DFT results

initially clean monoclinic WO$_{3}$(001) with 0.9 O per nm² each replaced by 2 Cl (1.08 nm² cell) was studied in r2SCAN+rVV10 (remark: from a provisional projection), where its mean ICOHP per Cl-W bond, added Cl with 1 W neighbors equals -4.91 eV and its mean chlorine–tungsten bond order (ICOBI) for added chlorine bound to 1 W equals 0.83.